Computed values

formula  symmetry  system  functional  remark  defect formation energy [eV]
Ga4Te2SeS  P3m1  neutral S vacancy, 32-atom cell, from the pure elements  PBE+D3(BJ)  doubtful  3.04